Simulation summary

hybrid DFT (HSE06) run on hexagonal CuInSn (P63mc) finished: theoretical band gap Eg = 0.00 eV
r2SCAN+D3(BJ) run on trigonal ordered Sn0.5Ge1.5C (P3m1), +0.8% (0001) biaxial strain finished: theoretical band gap Eg = 0.00 eV
DD-r2SCANH run on tetragonal BeS (P42/mnm), ε_[001] = +0.5%, uniaxial finished: theoretical band gap Eg = 4.92 eV [lab value: unstrained BeS (F-43m): band gap = 5.5 eV]
DFT (LDA) run on GeSi5C6 (C222), on the lattice of SnSi5C6 finished: theoretical band gap Eg = 1.43 eV